Gd₃MnAlS₇ (P6₃) was studied in DFT (r2SCAN), where its maximum integrated spin magnetization within an atomic sphere equals 6.98 Bohr magnetons and its total energy of the lowest non-AM ordering minus that of the lowest AM ordering equals -0.5 meV per magnetic atom.
Within DFT (r2SCAN), Ca2MnCrN4 (Pmmn) is found to have a maximum integrated spin magnetization within an atomic sphere of 3.37 Bohr magnetons.
Within DFT (r2SCAN), ScCo₂B₄ (Immm) is found to have a maximum integrated spin magnetization within an atomic sphere of 0.85 Bohr magnetons.
Within DFT (r2SCAN), TiW₂ (P-3m1) is found to have a maximum integrated spin magnetization within an atomic sphere of 0.31 Bohr magnetons.